1. cassiterite (tin(IV) oxide), Ga substitutional on Sn (Ga_Sn), q = -1: r2SCAN average Bader charge of 6 O atoms 2.0 Å from the defect center -1.29 e, average Bader charge of 2 Sn atoms 3.1 Å from the defect center 2.57 e, average Bader charge of 4 O atoms 3.6 Å from the defect center -1.29 e, average Bader charge of 3 Sn atoms 3.7 Å from the defect center 2.57 e
2. aqueous cleavage of the Sn-O bond of Sn(OH)3-OIn(OH)2(H2O) (a cluster model of an oxide of In, Ga, Zn or Sn, such as IGZO or ITO) by HF, with 3 extra explicit water molecules and 1 M etchant, route where the new group first attaches to the metal: ωB97M-V/C-PCM//B3LYP-D4 (remark: this method missed its lab check; the change with temperature is unreliable; the metal has fewer neighbors than in many solids, so may react far more easily than its film; the metal may hold too few waters; ωB97M-V's barriers on metals are below measured ones; forms with a further bridge, which can be much lower, were left out) log10 of the per-bond transition state theory rate in s⁻¹ at 80 °C in 1 M etchant 4.3